[r2SCAN+rVV10] LaBe3As3 (P6_3/mmc, #194): volume = 19 Å³/atom
[DFT (r2SCAN)] La2Pt3Ge5 (Ibam, #72): volume = 20 Å³/atom